At the r2SCAN level, Sc3Al (space group P6_3/mmc, hexagonal) shows a crystallographic density Dx of 3.08 g/cm^3, an energy above the convex hull of competing phases of -13 meV atom⁻¹, a cohesive energy Ec of 4.21 eV atom⁻¹ and a N(EF) of 0.84 per eV per atom. According to r2SCAN+rVV10, BiTe2 (space group C2/m, monoclinic) has a crystallographic density Dx of 7.40 g/cm^3, an energy above the convex hull of competing phases of 51 meV atom⁻¹ and a cohesive energy Ec of 2.69 eV atom⁻¹.